* 4H-SiC (P63mc), interstitial F next to interstitial F, 4H polytype, charge -1, spin 1/2, about Cs symmetry, nucleus: C with 3 Si at 1.81 to 1.86 Å, with the most spin: DD-PBE0 on HSE06 geometries (remark: this charge is never the stable one) ¹³C isotropic hyperfine parameter a_iso 75.0 MHz, ¹³C anisotropic hyperfine parameter b (A∥ = a + 2b) 68.4 MHz, N↑ − N↓ in the atom's Voronoi cell 0.692 electrons